{"formula": "amorphous multicomponent oxide with In, Ga and Zn cations in a mole ratio of 3:1:1", "case": "O atom (of a hydroxyl; neighbours Zn at 1.98 Å (which has 4 O), In at 2.10 Å (5 O); H at 0.973 Å; 0.97 Å from the defect) at interstitial H (charge +1; as a hydroxyl; nearest metals Zn at 2.4 Å, In at 2.6 Å, In at 2.7 Å, In at 2.8 Å and In at 3.4 Å), broadening of 1 eV, energy axis shifted so the ZnO peak matches experiment", "xc": "LAK with a full core hole on r²SCAN geometries", "remark": "not checked against measurements; a learned potential made the glass", "O K-edge peak absorption cross section (single peak) [Mb]": 1.45}
{"formula": "niobium phosphide", "sg": "I4_1md", "case": "freestanding 0.66 nm (112) film, 6-atomic-layer slab with inequivalent surfaces, ordered H overlayer adsorbed on the Nb-terminated top at a coverage of 3.4 atoms nm⁻², current in the [1-10] direction at 300 K", "xc": "PBEsol on rescaled r²SCAN geometries", "remark": "not checked against measurements; for the clean film: functionals differ widely on its moments", "ballistic conductance normalized to the clean-film value in the same crystallographic direction": 0.576}
{"formula": "non-crystalline SiO2 with free OH at an areal density of 1.4 nm⁻²", "case": "etch step (*O)SiF3 + HF(g) → *OH + SiF4(g) (HF breaking the last Si-O back bond; once the site has reacted with 2 HF), Si site with initial Si-F bond lengths of 1.56, 1.57 and 1.58 Å and Si-O of 1.59 Å, cleavage of the 1.59 Å bond, 1.45 nm² surface cell", "xc": "HSE06-D3(BJ)//r²SCAN+rVV10", "remark": "one patch of a glass that a learned potential made; one site of one small amorphous model; the surface is metastable, as it has a lower form", "computed E_g of the thin slab before reaction, surface states included [eV]": 6.79, "E_HOMO (slab, before reaction, vs. vacuum) [eV]": -8.91, "slab conduction band minimum (CBM) including surface states, relative to vacuum, before reaction [eV]": -2.13, "computed electronic gap of the thin slab model at the TS geometry, counting surface states [eV]": 6.83, "computed band gap E_g of the thin slab after reaction (surface states included, any gas-phase product removed) [eV]": 6.78, "position of the slab's highest occupied electronic level after the step and loss of any gaseous product (vacuum level set to zero) [eV]": -8.42}
{"formula": "C on O's site with added H near the interface of amorphous SiO2 on amorphous InGaZnO4 (model 2)", "case": "6.6 Å into the amorphous InGaZnO4 from interface 1", "xc": "DFT (r2SCAN)", "remark": "one site in one model; includes a wider rearrangement of the stack; an unsure charge correction; the passivant doesn't stay bonded at the defect; its depth differs with its charge; not checked against measurements", "energy change on passivation, atoms exchanged with H2 molecules, Fermi level at midgap of amorphous InGaZnO4 (negative if exothermic) [eV]": -1.72}
{"formula": "amorphous In-Ga oxide (In:Ga = 1:2)", "case": "Ga atom (bonded to 4 O; 3.88 Å from the defect) at an O vacancy (charge 0; the missing O was bonded to 3 Ga; nearest metals Ga at 1.6 Å, Ga at 2.0 Å, Ga at 2.1 Å, In at 3.3 Å and Ga at 3.4 Å)", "xc": "DFT (r2SCAN)", "remark": "such values missed their lab check; a learned potential made the glass; includes a lasting rearrangement of the glass", "⁷¹Ga C_Q [MHz]": -17.7, "EFG asymmetry parameter η": 0.46}
{"formula": "amorphous InGaZnO4 with 6.9 OH per nm²", "case": "O atom (in C2H6AlO; bonded to H and Al; accepting an H bond from O) of the adsorbed product of the step O-AlEt2* + H2O → O-AlEt(OH)* + C2H6 (earlier: AlEt3 monomer binds at O-H and loses Et as C2H6), coverage 0.86 per nm²", "xc": "HSE06 ΔSCF on r²SCAN+rVV10 geometries", "remark": "its lab check passed, but had no case like this; one small patch, and a learned potential made the glass; the surface is metastable, as it has a lower form; the product may have lower forms", "O 1s core ionization energy (relative to the vacuum level of the surface with no adsorbate, calibrated using one experimental peak) [eV]": 535.63, "binding energy offset of the oxygen 1s photoemission peak from the substrate's own peak [eV]": 1.10}
{"formula": "gallium zinc oxide (amorphous, 2 Ga per 1 Zn)", "case": "O atom (bonded to 2 Ga and 2 Zn; to 1 Ga and 2 Zn without the defect; 3.67 Å from the defect) at interstitial H (charge -1; as a hydroxyl; nearest metals Ga at 2.3 Å, Zn at 2.4 Å, Ga at 2.5 Å, Ga at 2.5 Å and Zn at 2.7 Å)", "xc": "DFT (r2SCAN)", "remark": "such values missed their lab check; a learned potential made the glass; metals trap two of the electrons; includes a lasting rearrangement of the glass; the sign means little, as η is near 1", "nuclear quadrupole coupling constant C_Q of ¹⁷O [MHz]": -3.41, "EFG asymmetry parameter η": 0.90}
{"formula": "the gas-phase ligand exchange MoBr4 + SiH(CH3)3 → MoHBr3 + SiBr(CH3)3", "xc": "transition-state theory with Eckart tunneling on PW6B95-D3(BJ)//ωB97X-D3(BJ)", "remark": "not checked against measurements", "decadic logarithm of the reaction rate constant in cm³ per molecule per second at 100 °C in the high-pressure limit": -23.4, "decadic logarithm of the reaction rate constant in cm³ per molecule per second at 200 °C in the high-pressure limit": -21.6, "decadic logarithm of the reaction rate constant in cm³ per molecule per second at 300 °C in the high-pressure limit": -20.3, "decadic logarithm of the reaction rate constant in cm³ per molecule per second at 400 °C in the high-pressure limit": -19.4}
{"formula": "β-silicon nitride", "sg": "P6_3/m", "case": "(C_Si + Al_Si) complex, net spin moment: 1 μB for charge -2, 0 μB for charge -3", "xc": "hybrid DFT (HSE06)", "remark": "the pair isn't bound at some charges; such values missed their lab check", "emission linewidth at 0 K for hole capture by the -3 charge state [eV]": 0.82}
{"formula": "V atom dissolved interstitially in amorphous Ta50C25N25", "case": "initially placed in the largest voids and relaxed, averaged over sites", "xc": "DFT (r2SCAN)", "remark": "a learned potential made the glass", "net atomic charge of V from Bader analysis, saddle point of the easiest hop [e]": 1.07, "volume enclosed by the zero-flux surfaces around V at the lowest-barrier hop's saddle point [Å3]": 10.4, "magnetic moment on V at the transition state for the lowest-energy-barrier hop [μ_B]": 0.4, "d_min(V–X), X = any atom, at the lowest-energy-barrier saddle point [Å]": 1.95}
{"formula": "dicobalt hexacarbonyl tert-butylacetylene adsorbed on hydroxylated hexagonal La2O3(0001), with 10.0 OH per nm²", "case": "0.83 intact molecules per nm²", "xc": "r²SCAN+rVV10", "remark": "one of several forms of this termination; the surface is metastable, as it has a lower form; a bond of the surface opens", "deformation energy of the substrate [eV]": 2.25, "ΔE_def of the adsorbate [eV]": 1.95, "interaction energy between the distorted adsorbate and distorted surface [eV]": -5.97, "nonlocal dispersion contribution to the adsorption energy [eV]": -0.84}
{"formula": "IrCl(CO)3 on Si-precovered Ir(111) (7.8 Si/nm²)", "case": "supercell area of 1.03 nm²", "xc": "RPBE//rev-vdW-DF2", "remark": "the same calculation in rev-vdW-DF2 missed its lab check on clean surfaces; a bond is so stretched that an adsorbate may be little more than its pieces; it may split as it lands", "energy of adsorption (negative = exothermic) [eV]": -0.91, "shift in adsorption energy vs. the clean surface (positive if weaker) [eV]": 0.64}
{"formula": "the aqueous cleavage of the Si-Si bond of SiH(OH)2-SiH3 (a cluster model of silicon) by HF2⁻ with NH4⁺", "case": "3 further explicit waters, etchant at 1 mol/L, its parts already together, associative path", "xc": "DLPNO-CCSD(T)/CBS//B3LYP-D4 plus ωB97M-V/SMD solvation", "remark": "this method missed its lab check; the change with temperature is unreliable", "log10(k_Eyring/s⁻¹) per bond at 80 °C with 1 mol/L pre-associated etchant": 1.5}
{"formula": "tetragonal SrTiO3", "sg": "I4/mcm", "case": "Au on Ti's site, net spin 1 μB at charge 0 and 0 μB at charge -1", "xc": "r²SCAN + one-dimensional multiphonon theory with HSE06 coupling", "remark": "one charge is never the lowest (negative U); depends on the cell's size; may include a distortion of the host itself; such values missed their lab check badly, and real capture can be far faster", "direct nonradiative multiphonon electron capture cross section at T = 300 K, initial charge state 0 [cm²]": 3.1e-15}
{"formula": "amorphous In-Zn oxide (In:Zn = 1:2)", "case": "O atom (bonded to 2 In and 2 Zn; 3.94 Å from the defect) at interstitial H (charge -1; as a hydroxyl; nearest metals Zn at 2.4 Å, Zn at 2.5 Å, In at 2.9 Å, Zn at 3.0 Å and In at 3.1 Å)", "xc": "LAK on r²SCAN geometries", "remark": "such values missed their lab check; a learned potential made the glass; it may ionize in a larger cell; metals trap two of the electrons, and in HSE06 such forms are almost never as stable as charge +1; includes a lasting rearrangement of the glass", "nuclear quadrupole coupling constant C_Q of ¹⁷O [MHz]": 2.37}
{"formula": "the product complex of the gas-phase protolysis Zr(N(CH3)2)4 + HCOOH → Zr(N(CH3)2)3(HCOO) + HN(CH3)2", "case": "singlet", "xc": "r²SCAN-D4//ωB97X-D3(BJ)", "remark": "not checked against measurements", "ΔH_298 with respect to the isolated reactants [kJ mol⁻¹]": -177.6}
{"formula": "isolated Y adatom on fully H-terminated diamond(111), one H per top C atom", "xc": "DFT-PBEsol", "remark": "the same calculation in r2SCAN+rVV10 missed its lab check on barriers", "lowest hopping diffusion barrier [eV]": 0.002}
{"formula": "unsupported 6-cation-layer (001) slab cleaved from ferroelectric o-ZrO2 (Pca21)", "case": "P along [001], 1×2 supercell, 2 each of OH⁻ on the (+) polar surface and H⁺ on the (−) polar surface, Zr-site doping with 1 Zn plus 1 O vacancy per 53 Å² supercell, Zn in cation layer 1 counted from the (−) surface", "xc": "r²SCAN+rVV10", "remark": "not checked against measurements", "solution energy for uptake of wurtzite ZnO and release of monoclinic ZrO2 [eV per Zn]": -0.052}
{"formula": "near-interface oxygen vacancy in the a-Al2O3/ZnO(11-20) stack", "case": "in the amorphous Al2O3, 0.5 Å away from interface 1", "xc": "HISS", "remark": "one site in one model; one charge is only metastable; a lower structure may be missing; the same calculation in HSE06 missed its lab check", "(+2/0) charge transition level above the VBM of ZnO [eV]": 4.14}
{"formula": "Al(iPr-amd)(CH3)2 adsorbed on Co(0001)", "case": "iPr-amd: N,N'-diisopropylacetamidinate", "xc": "RPBE//rev-vdW-DF2", "remark": "the same calculation in rev-vdW-DF2 missed its lab check; some starts fell apart, so it may be short-lived", "energy of adsorption (negative = exothermic) [eV]": 0.55, "formation energy (reference phases: Al(s), CH4(g), NH3(g), H2(g)) [eV]": 9.15}
{"formula": "indium gallium oxide (amorphous, 1 In per 5 Ga)", "case": "Ga atom (bonded to 5 O; 3.89 Å from the defect) at an O vacancy holding one H (charge +1; as H on metal; the missing O was bonded to 3 Ga; nearest metals Ga at 1.9 Å, Ga at 2.2 Å, Ga at 2.5 Å, Ga at 3.4 Å and Ga at 3.4 Å)", "xc": "DFT (r2SCAN)", "remark": "such values missed their lab check; a learned potential made the glass; includes a lasting rearrangement of the glass", "⁷¹Ga C_Q [MHz]": 20.9, "EFG asymmetry parameter η": 0.59}
{"formula": "layered hexagonal (held flat) GaN with Li on 4.17% of the cation sites and Nb on 4.17% of the cation sites", "case": "stress-free, one quasi-random Ga44Li2Nb2N48 cell", "xc": "DFT (r2SCAN)", "remark": "not checked against measurements", "relative energy with respect to the wurtzite phase [meV per formula unit]": 388.9}
{"formula": "Ru", "sg": "P63/mmc", "case": "cleavage through a sheet of As on Ru sites in the (0001) plane, 3.95 As per nm² or 1 per 4 primitive cells of the plane, neutral cell, cut between atomic planes 2.13 Å apart", "xc": "DFT (r2SCAN)", "remark": "this method missed its lab check; r2SCAN probably overstates the clean faces' magnetism", "segregation energy per As atom from the bulk to the relaxed fracture surface (negative for an embrittler) [eV]": -2.03, "change in relaxed work of separation ΔW_sep/W_sep,0 relative to the pure crystal [%]": -22.4}
{"formula": "the reaction Cu(Me-amd)* + H* → Cu* + HMe-amd* on Al-terminated θ-CuAl2(001) precovered with 16.4 H per nm²", "case": "1.46 nm² cell, HMe-amd: N,N'-dimethylacetamidine, Me-amd: N,N'-dimethylacetamidinate", "xc": "RPBE//rev-vdW-DF2", "remark": "the surface itself rearranges; the layer rearranges into a higher form than its reference, and a lower one may exist; an adsorbed state may be short-lived; it may split as it lands; the barrier may be too high, as the path starts above the reactants' lowest state; the search may have missed a lower arrangement of the layer; may include a further rebuilding of the surface; a lower path, on which other bonds change too, may exist; the barrier may be too low, as DFT didn't follow the whole path; DFT didn't follow the whole path", "energy barrier measured from the isolated adsorbed reactants [eV]": 2.48}
{"formula": "free-standing graphene with a divacancy and a single Cl atom", "case": "at the TS for diffusion through the layer", "xc": "RPBE-D3(0) on r²SCAN+rVV10 geometries", "remark": "bonds of the sheet break open", "net magnetic moment [μ_B]": 1}
{"formula": "interstitial F hopping along the Σ3 (111)[1-10] symmetric tilt grain boundary in NiAl with the CsCl structure", "xc": "DFT (r2SCAN)", "remark": "not checked against measurements; some host atoms leave their sites in the lowest form", "defect formation energy at the boundary minus that of the same defect in bulk NiAl [eV]": -1.61}
{"formula": "charge-compensated Ca-doped tetragonal HfO2 (P42/nmc) with Ca on 6.25% of cation sites and vacancies on 3.12% of O sites", "case": "0% biaxial strain relative to the polar phase's (111) plane, lowest-energy orientation for this phase, one Hf30Ca2O62 SQS cell", "xc": "r²SCAN+rVV10", "remark": "this method missed its lab check; the tetragonal cell is distorted, and is tetragonal only on average", "energy difference from the polar Pca2_1 film, E − E_film(Pca2_1) [meV per formula unit]": -11.5}
{"formula": "Zr solute at the CSL-matched Cu(111)‖Ti(0001) interface", "case": "one solute per 0.66 nm² of interface, lattice-matched at 4:3 surface cells with a 30° twist, mismatch strain of -0.6% and -0.6% taken up by Ti", "xc": "DFT-PBEsol", "remark": "not checked against measurements; an idealized interface, with no sites tried inside the Ti", "E_seg at the most favorable segregation site, relative to a substitutional site in bulk Cu (negative if bound) [eV]": -0.14}
{"formula": "bare NiSi(010), in the setting Pnma, whose b is the shortest axis", "case": "N atom (bonded to 2 C and Zr, and to Si of the surface; one of 2 alike) of intact adsorbed Zr(NMe2)4, coverage 0.44 per nm²", "xc": "r²SCAN ΔSCF on r²SCAN+rVV10 geometries", "remark": "not checked against measurements; the thin slab distorts; the surface is metastable, as it has a lower form; partly dissociated, with a bond stretched by over 18%", "N 1s binding energy plus the adsorbate-free surface's work function, minus the 1s binding energy of N bonded to 2 C and Zr in gas-phase Zr(NMe2)4 [eV]": 0.89, "initial-state part of the N 1s shift (relative to N bonded to 2 C and Zr in gaseous Zr(NMe2)4, after adding the adsorbate-free surface's work function) [eV]": 2.84, "final-state (screening) part of the N 1s shift (relative to N bonded to 2 C and Zr in gaseous Zr(NMe2)4, after adding the adsorbate-free surface's work function) [eV]": -1.95}
{"formula": "pristine Rh(111)", "case": "C atom (in CH3; bonded to 3 H, and to Rh of the surface) of the adsorbed product of the step SiMe3* → SiMe2* + Me* (earlier: SiMe3(NMe2) dissociates at its bond to NMe2), adsorption density 1.01 nm⁻²", "xc": "RPBE ΔSCF on r²SCAN+rVV10 geometries", "remark": "its lab check passed, but had no case like this; the product may have lower forms", "C 1s binding energy (referenced to the Fermi level, calibrated to one measured line) [eV]": 282.92}
{"formula": "RuTi", "sg": "Pm-3m", "case": "Os on Ti's site", "xc": "PBEsol on r²SCAN geometries", "remark": "not checked against measurements; may not be converged with the cell's size", "solution energy of Os relative to bulk Os and bulk Ti [eV]": 2.91}
{"formula": "wurtzite ZnO(0001) capacitor with N-terminated MoN(0001) electrodes under short-circuit boundary conditions", "case": "8 cation planes thick, NiAs-type MoN strained to fit the film, abrupt single-domain model, at the interface that the polarization points toward", "xc": "r²SCAN+rVV10", "remark": "not checked against measurements; an electrode reconstructed", "distance along the interface normal from the film's last cations to the 1st electrode layer [Å]": 1.89, "intralayer buckling of the electrode's 1st layer [Å]": 0.01, "areal charge density σ of the nearer electrode half from Bader analysis [e/nm²]": -4.04, "avg. Bader charge, outermost film O [e]": -1.23, "greatest out-of-plane protrusion of the film's O atoms past its interfacial cation layer [Å]": -0.67}